| crystal | case | theory | remark | result |
|---|---|---|---|---|
| the reaction Al(MeCp)I* → Al(MeCp)* + I* on Al/Sc-terminated Al3Sc(111) | - | rev-vdW-DF2 | this method missed its lab check; an adsorbate has partly split | activation energy (E_a) relative to the adsorbed reactant state 0.05 eV |
| CH2NH* → CH2* + NH* on Ir(111) | - | rev-vdW-DF2 | this method missed its lab check | activation energy (E_a) relative to the adsorbed reactant state 1.43 eV; transition-state energy referenced to the vapor-phase reactant -0.48 eV |
| reaction Ru(CH2CHCHCH2)(PhEt)* → Ru(cyclo[C(CH2CH2)CHCHCHCHCH])(CH2CHCHCH2)* + H* on Ru(10-15) | PhEt: ethylbenzene | optB88-vdW//rev-vdW-DF2 | the same calculation in rev-vdW-DF2 missed its lab check; DFT didn't follow the whole path; further bonds break past the saddle | activation energy (E_a) relative to the adsorbed reactant state 0.90 eV; transition-state energy referenced to the vapor-phase reactant -3.55 eV |
| reaction TaH2(Cp)* → TaH(Cp)* + H* on N-terminated ε-TaN(10-11) | - | r²SCAN+rVV10//rev-vdW-DF2 | the same calculation in rev-vdW-DF2 missed its lab check; the barrier may be too low, as DFT didn't follow the whole path | activation energy (E_a) relative to the adsorbed reactant state 0.72 eV |
| AlH(acac)* → AlH* + acac* on Rh(111) | acac: acetylacetonate | r²SCAN+rVV10//rev-vdW-DF2 | the same calculation in rev-vdW-DF2 missed its lab check; the slab's lower magnetic state isn't used | activation energy (E_a) relative to the adsorbed reactant state 1.66 eV |
| the reaction CH3C* → CH2C* + H* on Al/Co-terminated CoAl(110) | - | optB88-vdW//rev-vdW-DF2 | the same calculation in rev-vdW-DF2 missed its lab check | activation energy (E_a) relative to the adsorbed reactant state 0.75 eV |
| surface reaction MoI(ads) → Mo(ads) + I(ads) on Mo(111) | - | rev-vdW-DF2 | this method missed its lab check | activation energy (E_a) relative to the adsorbed reactant state 0.23 eV |
| formation of cyclo[CH(SiH2)CHCHCHCH]* and H* from cyclo[CH(SiH3)CHCHCHCH]* on the CoSi(100) facet with Co/Si termination | - | optB88-vdW//rev-vdW-DF2 | the same calculation in rev-vdW-DF2 missed its lab check; the barrier may be too low, as DFT didn't follow the whole path; it probably has a faster way to split | activation energy (E_a) relative to the adsorbed reactant state 0.18 eV; transition-state energy referenced to the vapor-phase reactant -1.83 eV |
| bond-breaking step that turns adsorbed Ti(NH)F into adsorbed TiNF plus hydrogen adatom on N/Ti-terminated TiN(100) | - | optB88-vdW//rev-vdW-DF2 | the same calculation in rev-vdW-DF2 missed its lab check; the barrier may be too low, as DFT didn't follow the whole path | activation energy (E_a) relative to the adsorbed reactant state 1.03 eV |
| reaction Al(acac)I2* → AlI2* + acac* on Al-terminated θ-CuAl2(001) | acac: acetylacetonate | RPBE//rev-vdW-DF2 | an adsorbate has partly split; DFT didn't follow the whole path | activation energy (E_a) relative to the adsorbed reactant state 1.06 eV |
| dissociation of adsorbed COOH into adsorbed CO2 and H on Ni(111) | - | rev-vdW-DF2 | this method missed its lab check | activation energy (E_a) relative to the adsorbed reactant state 0.93 eV |
| the reaction AlCpCl2* → AlCl2* + (Cp)* on Al/Ir-terminated IrAl(110) | - | r²SCAN+rVV10//rev-vdW-DF2 | the same calculation in rev-vdW-DF2 missed its lab check | activation energy (E_a) relative to the adsorbed reactant state 1.05 eV; transition-state energy referenced to the vapor-phase reactant -2.51 eV |
| the reaction SiH3OCH(CH2N(CH3)2)(CH3)* → dmap* + SiH3* on Ni/Si-terminated NiSi(111) | dmap: 1-dimethylamino-2-propoxide | RPBE//rev-vdW-DF2 | the path may rise further; it probably has a faster way to split; only an estimate, as no saddle converged; the reactant is unbound in this method, so this means little | activation energy (E_a) relative to the adsorbed reactant state 0.82 eV |
| reaction W((CH3)3CN)2* → W(CH3C(CH2)(CH3)N)((CH3)3CN)* + H* on W(110) | - | RPBE//rev-vdW-DF2 | - | activation energy (E_a) relative to the adsorbed reactant state 1.50 eV |
| scission of CH3C(CH2)NCCHN* into CH2C(CH2)NCCHN* and H* on the (100) face of the δ phase of Ni2Si terminated by Ni (axes b < a < c) | - | optB88-vdW//rev-vdW-DF2 | the same calculation in rev-vdW-DF2 missed its lab check | activation energy (E_a) relative to the adsorbed reactant state 0.81 eV |
| dissociation of adsorbed SiF3N(CH3)2 into SiF2N(CH3)2* and F* on Si-terminated C54 TiSi2(111) | - | RPBE//rev-vdW-DF2 | the saddle is mainly another motion than the bond's breaking; the reactant is unbound in this method, so this means little | activation energy (E_a) relative to the adsorbed reactant state 1.09 eV |
| NbF4_ads → NbF3_ads + F_ads on silicon-terminated NbSi2(10-12) | - | optB88-vdW//rev-vdW-DF2 | the same calculation in rev-vdW-DF2 missed its lab check; the surface itself rearranges | activation energy (E_a) relative to the adsorbed reactant state 0.45 eV |
| the reaction CHCOH* → CHCO* + H* on Co(0001) | - | r²SCAN+rVV10//rev-vdW-DF2 | the same calculation in rev-vdW-DF2 missed its lab check | activation energy (E_a) relative to the adsorbed reactant state 0.99 eV; transition-state energy referenced to the vapor-phase reactant -2.47 eV |
| bond-breaking step that turns adsorbed HN(CH3)2 into adsorbed N(CH3)2 plus hydrogen adatom on Al/Ni-terminated NiAl(110) | - | RPBE//rev-vdW-DF2 | - | activation energy (E_a) relative to the adsorbed reactant state 1.17 eV; transition-state energy referenced to the vapor-phase reactant 0.78 eV |
| CHCHCHCCCH(ads) → CHCHCHCC(ads) + CH(ads) on hexagonal MoSi2(10-11) (Si termination) | - | rev-vdW-DF2 | this method missed its lab check | activation energy (E_a) relative to the adsorbed reactant state 1.53 eV |